DFT results

We ran r2SCAN meta-GGA on H at the bcc W Σ13 (510)[001] symmetric tilt boundary (most stable interstitial site, solute coverage of 1 atom per 0.77 nm²) (remark: this method missed its lab check) and found that its segregation energy from interstitial solution in bulk tungsten (negative when the solute is bound) is -1.24 eV.